Calculated properties

LaCu2Sn2 (space group P21/m) / DFT (r2SCAN) / mean Bader charge on lanthanum atoms 1.51 e / mean Bader charge on copper atoms -0.43 e / mean Bader charge on tin atoms -0.33 e
Fr2Ga2As2O7 (space group Imm2) / DFT (r2SCAN) / mean Bader charge on francium atoms 0.89 e / mean Bader charge on gallium atoms 1.95 e / mean Bader charge on arsenic atoms 1.73 e / mean Bader charge on oxygen atoms -1.31 e
tetragonal VRhAl5 (space group P4/mmm) / DFT (r2SCAN) / mean Bader charge on vanadium atoms 0.44 e / mean Bader charge on rhodium atoms -4.18 e / mean Bader charge on aluminum atoms 0.75 e
monoclinic Mg2Ti7O15 (space group P2_1/m) / r²SCAN+U / mean Bader charge on magnesium atoms 1.77 e / mean Bader charge on titanium atoms 2.30 e / mean Bader charge on oxygen atoms -1.31 e